First-principles data

* ScGaAl2N4 (P3m1), -0.75% biaxial strain in the (0001) plane: GLLB-SC computed band gap E_g 5.06 eV
* klockmannite CuSe (P63/mmc), +1.5% biaxial strain in the (0001) plane: r²SCAN computed band gap E_g 0.00 eV
* NaLaTi2O6 (sodium lanthanum titanate) (Fm-3m), at the lattice parameters of NaLaHf2O6: r²SCAN computed band gap E_g 1.89 eV
* In3GaSe4 (I-42m), +1.5% uniaxial strain along [001], other dimensions held: PBEsol computed band gap E_g 0.00 eV
* ordered Hf0.5Zr0.5O2 (Cmmm), ε_[001] = -0.8%, uniaxial: HSE06@PBE computed band gap E_g 5.62 eV
* NbTaCN (Pmm2), ε_[010] = -1%, uniaxial: PBEsol computed band gap E_g 0.00 eV
* Au2Nb (P6/mmm), under an applied pressure of 3 GPa: WC computed band gap E_g 0.00 eV
* ordered InSe0.5S0.5, free-standing 2D crystal, biaxial strain ε_∥ = +2.4%: HSE06 computed band gap E_g 2.27 eV